DFT results

[AFQMC on cohesion (against r²SCAN)] CaMg2Ga2N4 [Cm]: auxiliary-field quantum Monte Carlo correction to the cohesive energy = -0.01 eV/atom
[r²SCAN+rVV10] trigonal titanium aluminum arsenide TiAlAs2 [P3m1, No. 156]: calculated density = 4.70 g cm⁻³, energy relative to competing phases = 74 meV per atom, cohesive energy per atom = 4.47 eV/atom, DOS at EF = 0.31 per eV per atom
[r²SCAN+rVV10] Mo3GeAs4 [P-4n2]: calculated density = 8.57 g cm⁻³, cohesive energy per atom = 4.43 eV/atom, DOS at EF = 0.07 per eV per atom
[r2SCAN meta-GGA] monoclinic barium gallium oxide BaGa4O7 [Pm, No. 6]: formation energy = -2.28 eV/atom